Sr3PBr3 (Pm-3m)
functional: PBEsol+D3(BJ)-ATM
stiffness matrix element C44: 13.98 GPa
Poisson's ratio (Voigt–Reuss–Hill average): 0.249
polycrystalline P-wave velocity: 4.115 km s⁻¹
speed of sound (shear waves, polycrystal): 2.380 km s⁻¹
Debye temperature from elastic wave velocities: 248.7 K

InNSc$_{2}$Y (No. 123), uniaxially strained by +0.75% along [110]
functional: DFT (r2SCAN)
unit cell dimension a: 4.518 Å
lattice parameter c: 4.743 Å
calculated density: 5.277 g/cc
average nearest-neighbour interatomic distance: 2.466 Å
shortest N nearest-neighbour distance: 2.259 Å
largest N–ligand distance in the first coordination shell: 2.371 Å

NiSe (No. 166)
functional: r2SCAN+rVV10
softest optical mode frequency at q = 0 (negative if unstable): 108.8 cm⁻¹

Mg4SSeTe2 (Cm)
functional: hybrid DFT (HSE06)
computed direct band gap: 2.462 eV